When the RuAl(001) surface (P2_13, cubic) (slab thickness = 4.8 Å) is calculated with DFT-PBEsol, the vacuum work function is 4.44 eV.